According to r²SCAN ΔSCF on r²SCAN+rVV10 geometries, a C atom (in C2F3O2; bonded to 3 F and C) of reacted CF3COOH (split into C2F3O2 (on Si) and H (on Si)) on bare Si(100), with buckled dimers (p(2×2)) (coverage 0.85 per nm²) (remark: not checked against measurements; other products may be lower; less sure, as electrons probably drifted into a level that the hole pulls down) has a BE(C 1s) − BE(C 1s, C bonded to 3 F and C in CF3COOH gas) of -2.57 eV and a relaxation contribution to the C 1s chemical shift, referenced to carbon bonded to 3 F and one C in the free CF3COOH molecule of -1.90 eV.
At the r²SCAN with semicore states level, a Ga atom (bonded to 4 O at 1.83 to 1.91 Å) in underdense amorphous InGaZnO4 of density 4.75 g/cm³ (quenched structure 4, no defects) (remark: such values missed their lab check; a learned potential made the glass; the sign means little, as η is near 1) shows a quadrupole interaction constant C_Q of the ⁷¹Ga nucleus of -17.4 MHz.